compound; system; functional; remark; ¹⁷O quadrupolar coupling constant C_Q [MHz]
InGaZnO4 in the amorphous phase; "O atom (bonded to 2 In and 1 Ga; 2.60 Å from the defect) at interstitial H (charge -1; as H on metal; nearest metals In at 1.7 Å, Ga at 1.9 Å, Ga at 2.9 Å, In at 3.4 Å and In at 3.5 Å)"; LAK on r2SCAN geometries; "such values missed their lab check; a learned potential made the glass; usually not the lowest form at this charge"; 3.54